formula; symmetry; functional; CIE 1976 lightness; color coordinate a*; CIELAB b* (+ yellow, − blue); chroma in the CIE L*a*b* colour space
Ga2InLa8; Immm; DFT-r2SCAN; 85; 0.00; 1; 1
CuPd5Ca6; Immm; DFT-r2SCAN; 86; 1; 15; 15
Tb10B2Br15; P-1; r2SCAN+rVV10; 54; -2; 10; 10
Ga9Pd3Sr; C2/m; DFT-r2SCAN; 86; -1; 2; 2